First-principles data

DFT (PBEsol) gives ReMoO6 (rhenium molybdenum oxide) (P4212, #90) (-3% biaxial strain in the (100) plane, other dimensions held) a N(E) within ~0.4 eV of EF of 0.150 states/eV per atom, a strain energy of 27.03 meV atom⁻¹ and a direction-averaged in-plane stress σip (positive for tension) of -11.79 GPa.